First-principles data

Crystal	Space group	System	Functional	Remark	Quadrupolar coupling constant C_Q of ¹¹⁵In [MHz]	Asymmetry parameter η	∫(ρ↑ − ρ↓) dV over the atom's Voronoi cell [electrons]	s-orbital spin population in the atom's PAW sphere [electrons]	l = 1 component of the spin population in the atom's PAW sphere [electrons]
bixbyite In2O3	Ia-3	Ti on In's site next to interstitial O, charge 0, spin 1/2, on the In site with 6 O at a mean 2.19 Å, about C1 symmetry, nucleus: In with 6 O at 2.13 to 2.21 Å, 2.15 Å from the atom with the most spin	HSE06	this charge is never the stable one	186	0.13	-0.005	-0.002	-0.003